Calculated properties

When BeB$_2$ (P6$_3$/mmc) is calculated with DFT (r2SCAN), the atomic volume is 6.5 A^3/atom. We ran r2SCAN+rVV10 on CuHgPCl (I4/mmm) and found that its atomic volume is 21.0 A^3/atom. We ran DFT (r2SCAN) on Nb$_3$In$_6$Si (Cm) and found that its atomic volume is 22.5 A^3/atom. We ran DFT (r2SCAN) on Sr$_2$Co$_2$ScN$_3$ (P2/m) and found that its atomic volume is 16.2 A^3/atom. We ran rev-vdW-DF2 on Bi2Mg9Te6 (C2) and found that its atomic volume is 34.2 A^3/atom. When Na$_4$SrLa$_3$Ta$_2$V$_6$O$_{24}$ (R32) is calculated with DFT (r2SCAN), the atomic volume is 11.5 A^3/atom. When W$_4$Zn$_3$ (Fmmm) is calculated with DFT (r2SCAN), the atomic volume is 15.2 A^3/atom. When CaFe$_{15}$As$_{32}$ (C2/m) is calculated with DFT (r2SCAN), the atomic volume is 16.3 A^3/atom.